First-principles data

According to GW (G0W0 from r2SCAN), La3YZr4O14 (R-3m, No. 166) has a calculated band gap of 5.73 eV. According to HSE06, Sc2ZnSn2 (P4/mbm, No. 127) has a calculated band gap of 0.00 eV. According to r²SCAN, KAsH (C2/m) has a calculated band gap of 0.48 eV. According to r²SCAN, Na3TlO2 (Pnma, No. 62) has a calculated band gap of 2.27 eV. According to HSE06, orthorhombic Tl-2201 (Cmce, No. 64) has a calculated band gap of 0.61 eV. At the HSE06 level, Cu3AlS4 (I-42m) shows a calculated band gap of 0.00 eV. At the HSE06 level, Ga2GeSb (I-42d, No. 122) shows a calculated band gap of 0.00 eV. At the HSE06 level, copper indium oxide (CuInO2) (I-42d, No. 122) shows a calculated band gap of 0.00 eV. At the r2SCAN+rVV10 level, FeInUSe3 (Cmcm, No. 63) shows a calculated band gap of 0.00 eV. At the HSE06 level, Li3TbDy2S6 (C2/m) (remark: 4f levels left out) shows a calculated band gap of 2.82 eV. According to r²SCAN, Cu2AlBS4 (I-4) has a calculated band gap of 2.15 eV. According to HSE06, KTl3Zn2F8 (P-3m1, No. 164) has a calculated band gap of 5.20 eV.